Computed values

Formula & Symmetry & Case & Method & Remark & Result \\
\hline
Co$_{6}$PtNi & #187 & +2% uniaxial strain along [11-20], other dimensions held & PET-OMat-S (machine-learned potential) & - & energy relative to the unstrained structure 4.053 meV per atom; longitudinal stress in uniaxial tension (+) or compression (−) 5.523 GPa \\
Cs$_{3}$RbF$_{4}$ & #65 & -1.5% uniaxial strain along [100] & DFT (PBE) & - & energy relative to the unstrained structure 0.655 meV per atom; longitudinal stress in uniaxial tension (+) or compression (−) -0.374 GPa \\
MgSiNSb & #156 & +1% uniaxial strain along [0001] & SevenNet-0+D3(BJ) (machine-learned potential) & doubtful: it relaxed to a cell whose proportions differ from the given one's by over 8% & energy relative to the unstrained structure 0.517 meV per atom; longitudinal stress in uniaxial tension (+) or compression (−) 0.889 GPa \\
w-aluminium nitride & - & -1% biaxial strain in the (10-10) plane & MACE-MPA-0 (machine-learned potential) & - & energy relative to the unstrained structure 2.213 meV per atom; average in-plane normal stress (+ tensile, − compressive) -3.328 GPa \\
WMoO$_{6}$ & #4 & +2.4% biaxial strain in the (001) plane & WC & - & energy relative to the unstrained structure 4.094 meV per atom; average in-plane normal stress (+ tensile, − compressive) 2.545 GPa \\
WMo$_{3}$Se$_{8}$ & #187 & +1.5% biaxial strain in the (0001) plane, other dimensions held & GFN1-xTB (tight binding) & doubtful: it relaxed to a cell whose proportions differ from the given one's by over 8% & energy relative to the unstrained structure 4.516 meV per atom; average in-plane normal stress (+ tensile, − compressive) 2.374 GPa \\
SnGeSi$_{2}$O$_{8}$ & #1 & +2.4% biaxial strain in the (001) plane & DFT (PBEsol) & - & energy relative to the unstrained structure 0.861 meV per atom; average in-plane normal stress (+ tensile, − compressive) 0.661 GPa \\
bismuth telluride iodide & - & two-dimensional crystal, -0.75% biaxial strain in its plane & DFT (r2SCAN) & - & energy relative to the unstrained structure 0.947 meV per atom; mean in-plane stress (σ$_{xx}$ + σ$_{yy}$)/2 (negative in compression) -0.301 N/m \\